DFT results

r²SCAN+rVV10 predicts that zinc blende Zn0.67Mg0.33O with Zr on 4.17% of the cation sites and compensating vacancies on 4.17% of the cation sites (stress-free, one quasi-random Zn28Mg16Zr2O48 cell) has a volume per cation site of 23.43 Å³.

r²SCAN+rVV10 predicts that wurtzite ZnO co-doped with Na (8.33% of cation sites) and B (8.33% of cation sites) (zero stress, one Zn40Na4B4O48 special quasirandom structure (SQS)) has a volume per cation site of 23.12 Å³, a c/a ratio of 1.583 and a mean internal parameter u of 0.3791.

r²SCAN+rVV10 predicts that antipolar Pbca-HfO2 with 6.25% of the host cations replaced by aluminum and 3.12% by tungsten (zero stress, one Hf29Al2WO64 special quasirandom structure (SQS)) has a volume per cation site of 32.39 Å³.

r²SCAN+rVV10 predicts that polar o-HfO2 with 6.25% of the cations replaced by Ho and 1.56% of the O sites left vacant as compensation (zero stress, one Hf30Ho2O63 special quasirandom structure (SQS)) has a volume per cation site of 33.48 Å³ and a mean polar displacement of the anions from their fluorite sites of 0.273 Å.